laurionite (Pb(OH)Cl); r2SCAN meta-GGA; formation energy -1.3 eV per atom; vs measured: formation enthalpy = -110.1 kcal/mol (laurionite)
Li₄MgWN₄ in Pmmn, temperature: 300; r2SCAN meta-GGA; maximum directional lattice thermal conductivity at room temperature from the Boltzmann transport equation with r2SCAN 12.21 W m⁻¹ K⁻¹; isotope-pure κph at room temperature, averaged over directions (BTE, r2SCAN) 10.67 W m⁻¹ K⁻¹; four-phonon contribution to the total scattering rate of heat-carrying phonons at room temperature (BTE, r2SCAN) 3 %; phonon mean free path at 50% cumulative lattice thermal conductivity at room temperature (BTE, r2SCAN) 66.8 nm; BTE-calculated LTC along the a axis at room temperature using r2SCAN 11.29 W m⁻¹ K⁻¹; κ_lat,b (300 K, BTE, r2SCAN) 12.21 W m⁻¹ K⁻¹
V2Ru in I4/mmm; r2SCAN meta-GGA; phonon-limited electrical resistivity at room temperature in the lowest-resistivity direction 10.43 μΩ·cm
Rb₂GaAlF₆ in Fm-3m; a symmetry test for piezoelectricity; max. harvester FoM e31,f²/ε 0.0 GPa; hydrostatic piezoelectric charge coefficient 0.0 pC/N; maximum shear piezoelectric coefficient 0.0 pC/N; highest piezoelectric coupling k² for thickness-shear vibration 0.0 %
SrBeI₄ in I4₁/a; r²SCAN+rVV10; electron DOS mass 1.80 m₀; minimum directional electron effective mass 0.54 m₀; largest principal value of the conduction-band effective mass tensor 1.40 m₀; energy of the next band above the CBM at the same k-point, relative to the CBM 0.71 eV; valence-band DOS effective mass 3.82 m₀; hole effective mass in the lightest direction 1.35 m₀
PtCuBi in F-43m; r²SCAN+rVV10, from the optical spectrum; free-carrier plasma energy 6.38 eV
PdIn₂Sn₂ in P4bm; DFT (PBE); magnetic moment per atom 0.0 Bohr magnetons per atom
Ta₅Ge₃ in I4/mcm; r2SCAN meta-GGA; ρ_calc 14.12 g cm⁻³; E_compound − E_competing phases -52 meV per atom; cohesive energy Ec 6.85 eV per atom; DOS(EF) 0.38 per eV per atom